r²SCAN+U gives Ni2Ga2O5 (Pmma) a mean atomic volume of 10.0 Å^3/atom.
r²SCAN+rVV10 predicts that Pb2ZrO5 (P21/c) has a mean atomic volume of 14.4 Å^3/atom.
r2SCAN meta-GGA predicts that C<sub>4</sub>HfZr<sub>4</sub> (Cm) has a mean atomic volume of 14.4 Å^3/atom.
r2SCAN meta-GGA predicts that Zn2GeN2 (Pc) has a mean atomic volume of 13.3 Å^3/atom.
r2SCAN meta-GGA predicts that InTaO (Pmma) has a mean atomic volume of 17.2 Å^3/atom.
r2SCAN meta-GGA predicts that Ge<sub>2</sub>MgMn<sub>2</sub>Sc (P4mm) has a mean atomic volume of 17.3 Å^3/atom.
r²SCAN+rVV10 gives Ag<sub>2</sub>CuP (P-1) a mean atomic volume of 15.8 Å^3/atom.
r²SCAN+rVV10 predicts that Al<sub>2</sub>Be<sub>3</sub>C<sub>3</sub> (R-3m) has a mean atomic volume of 8.8 Å^3/atom.